DFT results

According to LDA, Ge8Si7C in Cm, monoclinic has a N(E) within ~0.4 eV of EF of 0.079 states/eV per atom.

At the PET-MAD-S 1.6 (machine-learned potential) level, Pb7Si in P3m1, trigonal shows a formation energy of 0.28 eV/atom.

According to WC, yttrium orthoaluminate in Imma, orthorhombic (under an applied pressure of 2 GPa) has a H − H(R-3c) of -2.23 meV per atom.

At the PBE level, Pb3ZrTi2O9 in P4mm, tetragonal (remark: without LO-TO splitting) shows a maximum zone-center phonon frequency (no LO-TO splitting) of 857 cm⁻¹.

At the r2SCAN level, Fe4CoPtNi2 in P4/mmm shows a formation energy of -0.14 eV/atom.

At the PBEsol level, InAgOTe in P3m1, trigonal shows a formation energy of -0.40 eV/atom.

At the SevenNet-l3i5 (machine-learned potential) level, Zn7S2Se5 in R3m, rhombohedral (uniaxial strain ∥ [0001]: +2.25%) shows a total energy per atom referenced to zero strain of 3.101 meV per atom and a uniaxial stress (tension positive) of 1.980 GPa.

According to PW91, NiZnS2 in C2/m has a formation energy of -0.39 eV/atom.